compound & space group & method & remark & top optical phonon [cm-1] \\
\hline
intermetallic Ti3MoNi2 & No. 123 & EAM (force field) & doubtful: it relaxed to a cell whose proportions differ from the given one's by over 8%; without LO-TO splitting & 264 \\
V4AlC2P & No. 187 & GGA-PBEsol & without LO-TO splitting & 689 \\
In4NP2As & No. 8 & GGA-PBEsol & without LO-TO splitting & 484 \\
intermetallic Ti2CuAl4 & No. 160 & PET-MAD-S 1.6 (machine-learned potential) & without LO-TO splitting & 363 \\
intermetallic RhCu5 & No. 65 & PET-MAD-S 1.6 (machine-learned potential) & without LO-TO splitting & 248 \\
titanium vanadium carbide (TiV2C2) & No. 71 & GGA-PBEsol & without LO-TO splitting & 709 \\
intermetallic Zr5RuFe4 & No. 123 & MACE-MPA-0 (machine-learned potential) & without LO-TO splitting & 237 \\
Mg3SeTe2 & No. 9 & PET-MAD-S 1.6 (machine-learned potential) & without LO-TO splitting & 294 \\
intermetallic Mg3Y2Sc & No. 123 & PET-OMAD-S (machine-learned potential) & without LO-TO splitting & 238 \\
intermetallic Cr3Pd7 & No. 12 & PET-OMat-S (machine-learned potential) & not the ground state; without LO-TO splitting & 220 \\
scandium bismuth selenide (Sc5BiSe4) & No. 71 & GGA-PBEsol & without LO-TO splitting & 291 \\
intermetallic IrZnGa & No. 189 & GGA-PBEsol & without LO-TO splitting & 249 \\
W3Mo2S6Se4 & No. 8 & PET-OMat-S+D3(BJ) (machine-learned potential) & without LO-TO splitting & 430 \\
intermetallic Sc3Co2Pd & No. 123 & SevenNet-0 (machine-learned potential) & without LO-TO splitting & 207 \\
magnesium hafnium oxide (MgHfO3) & No. 148 & GGA-PBEsol & without LO-TO splitting & 660 \\
intermetallic PdAu2Al6 & No. 71 & GGA-PBEsol & without LO-TO splitting & 313 \\